Calculated properties

Q: What does r2SCAN0 give for monoclinic SnInAl3O8 (Cm, #8) (remark: doubtful: it includes the strain energy of another functional's geometry)?
A: The ΔH_mix relative to In4SnO8 (C2/m) and Al4SnO8 (C2/m) is 14.25 meV per atom.

Q: What does r2SCAN0 give for monoclinic SnIn2Al2O8 (C2/m, #12) (remark: doubtful: it includes the strain energy of another functional's geometry)?
A: The ΔH_mix relative to In4SnO8 (C2/m) and Al4SnO8 (C2/m) is -37.73 meV per atom.